First-principles data

formula & space group & method & result \\
\hline
hexagonal AsF$_{5}$ & P6$_{3}$/mmc & QSGW & calculated VBM–CBM gap 12.79 eV \\
Mn6FeGaN2 & Fm-3m & DFT (r2SCAN) & enthalpy of formation -0.32 eV atom⁻¹ \\